Simulation summary

Formula	Space group	Case	Method	Remark	Result
non-polar orthorhombic (Pbcn) HfO2 with S on 3.12% of the anion sites	-	unstrained Hf₃₂O₆₂S₂ supercell	r2SCAN+rVV10	-	volume per cation site 36.97 Å³
initially clean Al(100) with 3.1 Cl atoms added per nm²	-	recoil ejection of AlCl from the surface, kick along the outward normal to the group fragment of 1 Al and 1 Cl as a whole with ligands that it shared with its neighbours, which has 6 Al-Al and 1 Cl-Al bonds to the surface and whose Al lies 3.98 Å below the highest atom, 1.27 nm² cell at 0 K, one trajectory after a recoil of 4.351 eV	r2SCAN molecular dynamics	-	force pulling the fragment of 1 Al and 1 Cl back (at 159.24 fs) 0.39 eV/Å; force pulling the fragment of 1 Al and 1 Cl back (at 202.1 fs) 0.15 eV/Å; force pulling the fragment of 1 Al and 1 Cl back (at 252.74 fs) 0.06 eV/Å; force pulling the fragment of 1 Al and 1 Cl back (at 307.28 fs) -0.01 eV/Å; force pulling the fragment of 1 Al and 1 Cl back (at 357.93 fs) 0.05 eV/Å
orthorhombic Ta₃N₅	-	substitutional Pb impurity at the Ta site (Pb_Ta), occupying 8f with 6 N neighbours at an average 2.09 Å	G₀W₀@r2SCAN + r2SCAN relaxation energies	spin-orbit coupling matters here, and is left out; a charge may not be stable; not converged with the cell's size; not checked against measurements	transition level above valence band (-1/-3) 2.00 eV
hexagonal La₂O₃	-	O-Zr pair (Oᵢ–Zr_La), charge -1, atom: Zr with 5 O at 1.94 to 2.24 Å, part of the defect	HSE06 ΔSCF on r2SCAN geometries	such values missed their lab check, which had only other elements	core-level Zr 3d binding-energy shift (relative to Zr on La's site at charge +1) -0.87 eV
gas-phase dissociative electron attachment e⁻ + ZrCl3(dmae) → ZrCl2(dmae)⁻ + Cl	-	dmae: 2-dimethylaminoethoxo	PBE0-D3(BJ)//ωB97X-D3(BJ)	not checked against measurements	thermochemical threshold energy at 0 K 4.46 eV
stibnite Sb₂S₃	Pnma, No. 62	Cu interstitial defect (Cuᵢ)	G₀W₀@r2SCAN + r2SCAN+rVV10 relaxation energies	a lower state may be missing; less sure for a partly filled d or f shell; not converged with the cell's size; not checked against measurements	transition level above valence band (+1/-1) 1.46 eV
orthorhombic ZrSi₂	Cmcm, No. 63	K diffusion by exchange with a vacancy, replacing Si, paired with a vacancy on the Si sublattice, axis lengths c < a < b, element-rich limits from the pure elements or spontaneous vacancy formation, ignoring other compounds	r2SCAN meta-GGA	this method missed its lab check; diffusion in real samples may be far faster	activation energy of diffusion with equilibrium vacancies (Zr-rich) 0.87 eV; activation energy of diffusion with equilibrium vacancies (Si-rich) 1.67 eV
Ge(111) with one H on each top Ge atom	-	etch step (*Ge)GeHCl2 + H(g) → *Ge• + GeH2Cl2(g) (H• breaking the last Ge-Ge back bond), 1.25 nm² surface cell	r2SCAN+rVV10	not checked against measurements	reaction energy (from the separated reactants to the separated products, at the best site found) -0.83 eV
gaseous AlCl(NCO)	-	name: chloro(isocyanato)aluminium	binary-encounter-Bethe (BEB) theory on G0W0 levels//ωB97X-D3(BJ)	not checked against measurements	total electron-impact ionization cross section at 70 eV 10.8 Å²; total electron-impact ionization cross section at 100 eV 10.5 Å²; total electron-impact ionization cross section at 200 eV 8.34 Å²; total electron-impact ionization cross section at 500 eV 4.91 Å²; total electron-impact ionization cross section at 1000 eV 2.98 Å²
Si₃H₈* → SiH₃SiHSiH₃* + H* on Si-terminated NiSi₂(111) with 15.6 Si/nm² preadsorbed	-	surface cell area 1.15 nm²	RPBE//rev-vdW-DF2	it binds differently on the clean surface	energy of the transition state less that on the clean surface, both relative to the gas 0.17 eV
aqueous [Ga(C6H5N3)2(H2O)4]³⁺	-	octahedral, singlet, ligand bound by 2 ring N, protonated at ring N ×2; ligand, in any protonation state: benzotriazole	ωB97M-V/SMD//B3LYP-D4 with no outer waters	-	Wiberg bond order from Ga to the ligand's ring N 0.46; Wiberg bond order from Ga to water 0.39
Mo(110) with 0.5 ML O in threefold hollows, (2×1)	-	band of the in-plane vibration of H bonded to three Mo (the lower in wavenumber of 2 such; one mode per cell) at the reacting site after the step N2H4 → NHNH2* + H* (N2H4 dissociates at a bond to H), cell area 1.1 nm²	DFT (PBEsol)	not checked against measurements; the product may have lower forms	infrared intensity (per cell, field normal to the surface) 0.9 km/mol
regular C-C bond near the interface of SiO₂ with the (0001) and (000-1) faces of 4H-SiC (model 4)	-	1.1 Å into the 4H-SiC from interface 1, the Si face, (0001), of 4H-SiC against SiO2, at a site bonded to 1 C + 3 Si	HSE06 hybrid DFT	one site in one model; the defect moves or rebonds away from this site	shortest distance across the site, C-C (charge state +1) 1.58 Å
SiO2 on Si0.75Ge0.25(001) strained to Si	-	Si dangling bond (backed by two Si and one Ge, a model of the Pb1 centre) near the interface, 1.0 Å into the Si0.75Ge0.25 from interface 1, total charge -1, reaction: Si-H → H in one of that atom's back bonds	HISS	one path at one site in one model; a carrier stays in the bands, so the reacting atoms have another charge; the same calculation in HSE06 missed its lab check	forward barrier 2.13 eV; reverse barrier 0.10 eV; reaction energy (final less initial state) 2.03 eV
MgZn7Se8	F-43m	Sn on Mg's site, an ordered alloy, in the growth that favours it most, with chemical potentials relative to the elements of 0 eV for Sn and -2.04 eV for Mg	r2SCAN with HSE06 band edges	not checked against measurements	formation energy with Fermi level at valence band top (charge +2) -1.41 eV; formation energy with Fermi level at valence band top (charge +1) -0.10 eV; formation energy with Fermi level at valence band top (charge 0) 1.66 eV; formation energy with Fermi level in mid gap 1.09 eV
zinc-blende InP	F-43m	Ca migration by the interstitial mechanism, path: the lowest for long-range travel, charge +2	HSE06 hybrid DFT	a rival form or path lies close; the same calculation in r2SCAN missed its lab check	lowest principal value of the saddle's elastic dipole less the ground state's orientation average (positive if it expands the crystal) -6.1 eV; middle principal value of the saddle's elastic dipole less the ground state's orientation average (positive if it expands the crystal) 5.0 eV; highest principal value of the saddle's elastic dipole less the ground state's orientation average (positive if it expands the crystal) 5.0 eV
GaSb	F-43m	interstitial Li at the antiphase boundary on (110), charge +1, relative to its lowest site in the bulk	r2SCAN (VASP)	not checked against measurements	site energy (0.0 Å from the fault's middle, beside 2 Ga and 4 Sb) 0.386 eV; site energy (1.0 Å from the fault's middle, beside 1 Ga and 3 Sb) 0.037 eV; site energy (1.1 Å from the fault's middle, beside 3 Ga and 1 Sb) 0.011 eV; site energy (3.2 Å from the fault's middle, beside 4 Ga and 6 Sb) -0.043 eV; site energy (3.3 Å from the fault's middle, beside 4 Sb) 0.212 eV; site energy (5.4 Å from the fault's middle, beside 4 Sb) 0.081 eV
a shorted capacitor of polar (Pca21) Hf0.5Zr0.5O2 (001) between Ti-ended TiN(111) electrodes	-	8 cation planes thick, ordered alloy, at -1% biaxial strain, rock-salt TiN strained to fit the film, abrupt single-domain model, polarization counted from cubic fluorite	LDA on r2SCAN+rVV10 geometries	the same calculation in r2SCAN+rVV10 missed its lab check; includes any change in the interface's bonding	change in the electron barrier on polarization switching (pointing away from the electrode minus toward it) -0.05 eV
amorphous HfO₂ with a surface fluorine density of 6.7 nm⁻²	-	surface Hf atom (bonded to 4 O and 2 F, and to N of the adsorbate; 3.3 Å below the adsorbate-free surface's top heavy atom) beside intact adsorbed N2H4, surface concentration Γ = 0.84 nm⁻²	r2SCAN ΔSCF on r2SCAN+rVV10 geometries	its lab check passed, but had no case like this; one small patch, and a learned potential made the glass; the surface is metastable, as it has a lower form; its calibration, in a metal, may not carry over; a bond of the surface opens; less sure for a transition metal in a compound	core-level Hf 4f7/2 binding energy (from the vacuum level of the adsorbate-free surface, calibrated to one measured line) 22.62 eV
ZrHfO₄	Pc, No. 7	Si-Al pair (Si_Hf–Al_Hf), polar orthorhombic phase, Hf and Zr in alternate (001) planes, charge 0, spin 1/2, about C1 symmetry, nucleus: Zr with 7 O at 2.02 to 2.37 Å, 2.15 Å from the atom with the most spin	HSE06 hybrid DFT	a lower, rearranged state exists	quadrupole coupling eQVzz/h of ⁹¹Zr 34.7 MHz; field-gradient asymmetry η 0.85; net spin on the atom (in its Voronoi cell) -0.009 electrons; net s spin on the atom (in its PAW sphere) -0.002 electrons; net d spin on the atom (in its PAW sphere) -0.007 electrons
cubic ZrC	Fm3̄m, No. 225	under uniaxial tension along [100], all other stress components relaxed	RPBE	not checked against measurements; in r2SCAN an instability sets in before the peak	engineering tensile strain at the peak stress 20 %
O vacancy in the interfacial region of orthorhombic HfO₂(100) on amorphous SiO₂	-	1.8 Å into the orthorhombic HfO2 from interface 2, total charge +1, reaction: H in the O vacancy → the vacancy + H on a nearby anion	r2SCAN + harmonic transition-state theory	one path at one site in one model; only H's modes are counted; no tunnelling; not checked against measurements	kinetic isotope effect on the forward rate, hydrogen over deuterium (at 125 °C) 1.6; kinetic isotope effect on the forward rate, hydrogen over deuterium (at 400 °C) 1.5; kinetic isotope effect on the reverse rate, hydrogen over deuterium (at 125 °C) 4.6; kinetic isotope effect on the reverse rate, hydrogen over deuterium (at 400 °C) 2.6
CaTiO₃ in the perovskite structure with 1 La and 1 Sc substituting for Ca and Ti, respectively, per 8 f.u.	-	single SQS, zero stress, space group P1, pseudocubic axes with a ≤ b ≤ c	r2SCAN+rVV10	not checked against measurements; the perovskite cell's tilts and polarity may come from its cation order; functionals disagree on how polar it is; includes local shifts around the defects	mean polar displacement of Ti along a 0.004 Å; mean polar displacement of Ti along b 0.045 Å; mean polar displacement of Ti along c 0.014 Å
initially clean Cu(111) with 1.5 I atoms added per nm²	-	recoil ejection of I from the surface, primary knock-on atom I in the topmost position, 3 I–Cu bonds to the slab, directed along the normal toward vacuum, 0.66 nm² cell, 0 K	RPBE on r2SCAN geometries	the same calculation in r2SCAN missed its lab check on differences between elements' cohesive energies	frozen-atom removal energy (to take neutral I far away with every atom frozen) 2.29 eV
short-circuited W(110)/Pca2_1-ZrO₂(001)/W(110) heterostructure	-	8 cation planes thick, bcc W strained to fit the film, abrupt single-domain model, polarization counted from cubic fluorite, with 1 O added for each outermost cation at its top interface, polarized away from the top interface	PBEsol on r2SCAN+rVV10 geometries	not checked against measurements	shift of the top interface's electron barrier from the stoichiometric interface's 0.28 eV
amorphous InGaZnO₄ surface model (OH coverage = 6.9 nm⁻²)	-	band of the Ga-O stretch of O bonded to Ga and Si (mixed with the antisymmetric Si-Cl stretch of Cl bonded to Si; the lower in wavenumber of 2 such; one mode per cell) at the reacting site after the step O-H* + O-Si(SiCl3)Cl2* → (O)2Si(SiCl3)Cl* + HCl (earlier: Si2Cl6 binds at O-H and loses Cl as HCl; SiCl3 = trichlorosilyl), cell area 1.2 nm²	rev-vdW-DF2	not checked against measurements; one small patch, and a learned potential made the glass; the product may have lower forms	infrared intensity (per cell, field normal to the surface) 14 km/mol
gallium zinc oxide (amorphous, 1 Ga per 1 Zn)	-	mean spectrum of 8 random O atoms, quenched structure 5, no defects, broadening of 1 eV, energy axis shifted so the ZnO peak matches experiment	LAK with a full core hole on r2SCAN geometries	not checked against measurements; a learned potential made the glass	peak cross-section of the O K-edge absorption (the only peak) 1.01 Mb
gas-phase reaction HfH₃F + H₂ → HfH₄ + HF	-	-	ωB97X-D3(BJ)	-	reaction entropy at 298 K and 1 bar 8.7 J/(mol K); zero-point contribution to the reaction enthalpy 6.2 kJ/mol
indium gallium oxide (amorphous, 1 In per 1 Ga)	-	H atom (neighbours Ga at 1.65 Å (which has 3 O), Ga at 1.75 Å (4 O); nearest O at 2.49 and 2.52 Å; H at 2.28 Å) at an O vacancy holding two H (charge 0; as two H on metals; the missing O was bonded to 3 Ga; nearest metals Ga at 1.6 Å, Ga at 2.1 Å, Ga at 2.4 Å, In at 3.3 Å and Ga at 3.4 Å)	HSE06 on r2SCAN geometries	such values missed their lab check, which had only other elements; a learned potential made the glass; includes a lasting rearrangement of the glass	quadrupole coupling C_Q of ²H 0.102 MHz; field-gradient asymmetry η 0.04
decomposition of adsorbed CCHCHCO to adsorbed CHCHC and adsorbed CO on the Ir(100) surface	-	-	r2SCAN+rVV10//rev-vdW-DF2	not checked against measurements	reaction energy (each species adsorbed separately) -0.83 eV
amorphous multicomponent oxide with In, Ga and Zn cations in a mole ratio of 1:3:6	-	Zn atom (with a share of the trapped electrons; neighbours O at 1.95, 1.98 and 2.13 Å; nearest metal Zn at 2.42 Å; 4.72 Å from the defect) at interstitial H (charge -1; as a hydroxyl; nearest metals Zn at 2.6 Å, Zn at 2.7 Å, Zn at 2.9 Å, Ga at 3.0 Å and In at 3.2 Å)	LAK on r2SCAN geometries	such values missed their lab check; a learned potential made the glass; it may ionize in a larger cell; metals trap two of the electrons, and in HSE06 such forms are almost never as stable as charge +1	quadrupole coupling C_Q of ⁶⁷Zn 24.7 MHz; field-gradient asymmetry η 0.42
tetragonal TaAs	I4₁md, No. 109	freestanding 1.17-nm-thick (001)-oriented thin film, asymmetric slab of 8 atomic layers, ordered O adlayer (8.4 atoms/nm²) on the Ta-terminated top surface	r2SCAN meta-GGA	-	height of O above the film's highest atom 1.00 Å; shortest distance from adsorbed O to Ta 1.99 Å